DFT results

crystal & space group & functional & result & experimental value \\
\hline
Ba2DySbO6 & Fm-3m, #225 & GGA-PBE & volumetric mass density 7.06 g cm⁻³; energy relative to competing phases -97 meV per atom & density 7.259 g/cm³ (cubic) \\
LiNiFeF6 & P42nm, #102 & r²SCAN+U & volumetric mass density 4.00 g cm⁻³; energy relative to competing phases -11 meV per atom & - \\
Li4Sn & R-3m & GGA-PBEsol & volumetric mass density 2.78 g cm⁻³; density of states at the Fermi level 0.22 per eV per atom & - \\
MgMnV2O6 & P1, #1 & r²SCAN & volumetric mass density 4.55 g cm⁻³; atomization energy per atom 5.73 eV/atom & - \\
NbSe2I2 & P-1, #2 & GGA-PBE & volumetric mass density 4.70 g cm⁻³; energy relative to competing phases -20 meV per atom; atomization energy per atom 3.56 eV/atom & - \\
K3NaPt2As4 & Pmmn & r²SCAN+rVV10 & volumetric mass density 5.38 g cm⁻³; energy relative to competing phases 13 meV per atom; atomization energy per atom 3.43 eV/atom & - \\
CuFeO(PO4) & C2/c, #15 & r²SCAN & volumetric mass density 4.44 g cm⁻³; energy relative to competing phases 29 meV per atom; atomization energy per atom 5.03 eV/atom & - \\
Li2Al2SeSCl4 & Cc, #9 & r²SCAN+rVV10 & volumetric mass density 2.34 g cm⁻³; energy relative to competing phases 13 meV per atom; atomization energy per atom 3.89 eV/atom & - \\